Simulation summary

| Crystal | Symmetry | Case | Method | Remark | Result | measured |
|---|---|---|---|---|---|---|
| a Ga dangling bond (backed by three N) near the interface of SiO2 on the polar faces of GaN | - | 0.7 Å into the GaN from interface 1, the Ga face, (0001), of GaN against SiO2, total charge 0, reaction: Ga-H + HF → Ga-F + H2 | RPBE + transition-state theory with a kT/h prefactor | one path at one site in one model; the H2 is bound to the site; an end point may not be fully relaxed; more than one step, with one saddle converged; not checked against measurements | decadic logarithm of the forward rate constant in 1/s, corrected for zero-point energy, at 125 °C 8.9; decadic logarithm of the forward rate constant in 1/s, corrected for zero-point energy, at 400 °C 10.8 | - |
| HfO2 | Pca21 | C on O's site, in its lowest form at each charge | DD-r2SCAN | not checked against measurements | lowest principal value of the elastic dipole tensor for q = -2, EF = E_VBM (positive = expansive) 6.3 eV; second-largest principal value of the elastic dipole tensor Pij at q = -2 with the Fermi level at the valence band edge (positive sign for expansion) 15.4 eV; P_max(q = -2, EF = E_VBM), largest eigenvalue of the elastic dipole tensor (positive = expansion) 16.6 eV | - |
| amorphous In-Ga-Zn oxide (In:Ga:Zn = 3:1:2) | - | In atom (bonded to 4 O and 1 H; to 5 O without the defect; 1.90 Å from the defect) at an O vacancy holding one H (charge +1; as H on metal; the missing O was bonded to 2 In and 2 Zn; nearest metals Zn at 1.8 Å, In at 2.1 Å, In at 2.5 Å, Zn at 2.6 Å and In at 3.1 Å) | r2SCAN | not checked against measurements; a learned potential made the glass; without the cell's charged background, about 0.2 eV higher per unit of positive charge; with the core hole its sign may differ | In 1s BE shift (initial state only) vs. mean In BE of the defect-free film 0.31 eV; In 1s binding energy shift without final-state effects, relative to the same atom in the absence of the defect 0.30 eV | - |
| NiAs-type IrSn | P63/mmc | - | RPBE | - | lattice parameter a 4.060 Å; c 5.685 Å | a = 3.99, c = 5.57 Å (NiAs type (B8)) |
| dissociative electron attachment to gas-phase CrO2Br2 yielding O⁻ and CrOBr2 | - | - | ωB97M-V//ωB97X-D3(BJ) | not checked against measurements; unsure, as CCSD(T) disagrees; the double hybrid and the other functionals disagree | 0 K thermochemical threshold energy 1.95 eV | - |
| amorphous InGaZnO4 with a low mass density of 5.53 g cm⁻³ | - | In atom (bonded to 5 O at 2.03 to 2.50 Å), pristine structure from quench run 6 | r2SCAN with semicore states | such values missed their lab check, which had only other elements; a learned potential made the glass | quadrupole coupling constant C_Q of ¹¹⁵In 319 MHz | - |
| wurtzite AlN with Zn on 12.5% of the cation sites and Zr on 12.5% of the cation sites | - | stress-free, one quasi-random Al36Zn6Zr6N48 cell | PBEsol | the same calculation in HSE06 missed its lab check | calculated bandgap (counting any defect levels) 1.73 eV | - |
| Ru/Zn(0001) (single adatom) | - | - | PBEsol | the same calculation in r2SCAN+rVV10 missed its lab check on metal adatoms; the adatom is partly embedded, or the surface buckles under it | Ead, free-atom reference (negative for exothermic adsorption) -4.882 eV | - |
| reaction SiH2Cl(a) → SiH2(a) + Cl(a) on PtSi(011), Si termination, b < a < c axis convention | - | - | harmonic transition-state theory on r2SCAN+rVV10//rev-vdW-DF2 | the same calculation in rev-vdW-DF2 missed its lab check on barriers; no saddle, as the path falls straight to the products | log10 kf(200 °C) in s⁻¹ 7.9; log10 kf(300 °C) in s⁻¹ 8.6; log10 kf(400 °C) in s⁻¹ 9.1; log₁₀(k_−1/s⁻¹), reverse step, per site with θ = 1 for each reacting adsorbate, T = 300 °C 5.0 | - |
| antipolar orthorhombic (Pbca) ZrO2 with Cd on 9.38% of the cation sites and compensating vacancies on 4.69% of the O sites | - | stress-free, one quasi-random Zr29Cd3O61 cell | HSE06 on r2SCAN+rVV10 geometries | not checked against measurements; the polar phase is strongly distorted | ΔE relative to the polar Pca2_1 phase -19.2 meV per formula unit | - |
| SiHI3* dissociation into SiHI2* and I* on the Si-terminated C49-TiSi2(021) surface (a < c < b) | - | - | harmonic transition-state theory on optB88-vdW//rev-vdW-DF2 | the same calculation in rev-vdW-DF2 missed its lab check on barriers; the surface itself rearranges; the saddle is mainly another motion than the bond's breaking | log₁₀(k_−1/s⁻¹), reverse step, per site with θ = 1 for each reacting adsorbate, T = 300 °C -2.0 | - |
| the first intermediate in the aqueous cleavage of the Ga-O bond of Ga(OH)2(H2O)-OSi(OH)3 (a cluster model of a silicate of Ga) by HCl | - | 3 further explicit waters, etchant at 1 mol/L, its parts already together, a path on which the metal first binds the new group; at this point: with the bond whole and a new group other than water on the metal | ωB97M-V/SMD//B3LYP-D4 | - | Wiberg bond index of the Ga–O bond to the leaving group 0.63; net atomic charge of the gallium centre from intrinsic atomic orbitals 1.24 e; IAO charge on the leaving O -1.02 e; Wiberg bond index of the newly formed Ga–Cl bond 0.85 | - |
| gaseous BCl3(PMe3) | - | name: trichloro(trimethylphosphine)boron | ωB97X-D3(BJ) | - | central atom–ligand distance d(B–Cl) 1.838 Å; R_B–P 1.948 Å; Cl–B–Cl angle 113 °; θ_Cl-B-P 106 ° | - |
| tetragonal YC2 | - | structure optimized with r2SCAN | r2SCAN + spin-orbit coupling + Boltzmann transport with a constant mean free path | not checked against measurements | three-axis average of the transverse orbital MR at a field-mean free path product of 100 T nm 0.88 %; three-axis average of the transverse orbital MR at a field-mean free path product of 1000 T nm 15 %; orbital contribution to the longitudinal magnetoresistance at Bλ = 100 T nm, averaged over x, y and z 0.15 %; orbital contribution to the longitudinal magnetoresistance at Bλ = 1000 T nm, averaged over x, y and z 3.5 % | - |
| RuAl | Pm-3m | free-standing 1.9 nm thick (110) film, 9 atomic layers, 300 K, current along [001] | PBEsol on rescaled r2SCAN geometries | not checked against measurements; functionals differ widely on its moments | ballistic electrical conductance per unit width with a rigid -0.2 eV shift of the Fermi level 29.6 G₀/nm; ballistic electrical conductance per unit width with a rigid -0.1 eV shift of the Fermi level 29.6 G₀/nm; ballistic electrical conductance per unit width with a rigid +0.1 eV shift of the Fermi level 28.5 G₀/nm; ballistic electrical conductance per unit width with a rigid +0.2 eV shift of the Fermi level 24.5 G₀/nm | - |
| reaction ScCp2* + AlH3Cl* → ScHCp2* + AlH2Cl* on Al/Sc-terminated Al3Sc(111) | - | - | rev-vdW-DF2 | this method missed its lab check; only an estimate, as no saddle converged | activation barrier with respect to the separately adsorbed reactants 0.14 eV | - |